BaSnGeSbAs [P4₂, tetragonal], temperature: 300, bands: hse06, doping: 19 / Boltzmann transport with scattering in proportion to the density of states (r2SCAN's bands fitted to HSE06's, with spin-orbit coupling) / n-type Seebeck coefficient S (10¹⁹ cm⁻³, 300 K, DOS-proportional scattering): -209 μV K⁻¹ / thermopower at 300 K for 10¹⁹ cm⁻³ hole doping with a scattering rate proportional to the density of states: 97 μV K⁻¹
BeSiO₃ [Cc, monoclinic] / DFT (r2SCAN) / average volume per atom: 10.5 Å^3/atom
GeSi₈As₇ [P2/m, monoclinic], temperature: 300 / hybrid DFT (HSE06) / c-axis κ_l at T = 300 K obtained by solving the BTE at the HSE06 level: 3.94 W/(m·K)
Na5VS4 [P21/m] / hybrid DFT (HSE06) / calculated E_g: 2.82 eV
CuAgAsP₃ [P2₁, monoclinic], temperature: 600, bands: hse06, carriers: holes, doping: 19 / perturbation theory (r2SCAN) / high-frequency dielectric constant used as input to AMSET: 14.7
ordered Hg₀.₅Cd₀.₅Te [P3m1, trigonal] / hybrid DFT (HSE06) / calculated E_g^dir: 0.56 eV
LiNbO3-type zinc metatitanate [R3c, rhombohedral] / DFT (r2SCAN) / calculated E_g: 3.28 eV [experiment: ZnTiO3 (R-3): band gap = 3.06 eV]
TaOCl3 [P42/mnm] / hybrid DFT (HSE06) / calculated E_g^dir: 4.41 eV
Lu₃Sc₄MgIr₈ [Pmmm, orthorhombic] / DFT (r2SCAN) / shear modulus: 81 GPa / tensile modulus: 209 GPa
RuAsSe [P2₁, monoclinic] / r2SCAN+rVV10 / shear modulus: 102 GPa / tensile modulus: 249 GPa
TaOsP [Pnma, orthorhombic], (101)-oriented surface / DFT (r2SCAN) / E_surf: 2.27 J/m^2
ZnGeN₂ (zinc germanium dinitride) [Pmc2₁, orthorhombic], temperature: 300, grain: 20 / Boltzmann equation in PBEsol / average phonon thermal conductivity at 300 K from Boltzmann transport with the PBEsol functional: 72.86 W/(m·K) / smallest eigenvalue of κ_lat (PBEsol, phonon BTE, T = 300 K): 60.92 W/(m·K) / κ_L,max/κ_L,min at 300 K from the PBEsol phonon BTE: 1.37 / PBEsol-BTE average phonon linewidth normalized by frequency at 300 K: 0.57 % / κ_C/(κ_P + κ_C) at T = 300 K (PBEsol phonon BTE): 0.18 % / average lattice thermal conductivity for a grain size of 20 nm at 300 K (BTE, PBEsol): 9.40 W/(m·K)
Nb₅C₄N [P-3m1, trigonal] / r2SCAN with the coupling to phonons / linear specific heat coefficient at the r2SCAN level: 9.38 mJ/(mol K²)
BiZn₄Sb₇O₁₆ [P1, triclinic] / r2SCAN+rVV10 / shear modulus: 15 GPa / tensile modulus: 40 GPa
Ag₂ZnSnTe₄ [I-4, tetragonal] / hybrid DFT (HSE06) / average volume per atom: 32.4 Å^3/atom
ordered K₂MgZr₀.₅Ti₀.₅Si₂ [P-42m, tetragonal] / DFT (r2SCAN) / average volume per atom: 27.6 Å^3/atom